Computed values

- YSc2GaC (P4/mmm): r2SCAN nearest neighbours (Sc–C) 2.25 Å, nearest neighbours (Y–C) 2.40 Å, nearest neighbours (Y–Ga) 3.19 Å
- Ni₇Sr₃N₄ (Immm): r2SCAN nearest neighbours (Ni–N) 1.74 Å, nearest neighbours (Sr–N) 2.59 Å
- At₂Br (C2): r2SCAN+rVV10 nearest neighbours (At–Br) 2.78 Å, nearest neighbours (At–At) 3.03 Å
- TiAl₂Sr₃O₈ (P3̄m1): r2SCAN nearest neighbours (Al–O) 1.69 Å, nearest neighbours (Ti–O) 1.96 Å, nearest neighbours (Sr–O) 2.27 Å